Calculated properties

At the r2SCAN meta-GGA level, trigonal Ca6N3HCl2 (space group P-3m1, trigonal) shows a formation energy from the elements of -1.53 eV per atom.

According to r2SCAN+rVV10, LiBaPuS3 (space group P21/m) has a net magnetic moment μ of 0.83 μB/atom.